Calculated properties

With r²SCAN+rVV10, we obtain for C3H15Cl3MnNO3P (P21, #4) a net magnetic moment of 0.19 μB per atom.
With r²SCAN+U, we obtain for Co2Fe3VP6O24 (P1, #1) a net magnetic moment of 0.03 μB per atom.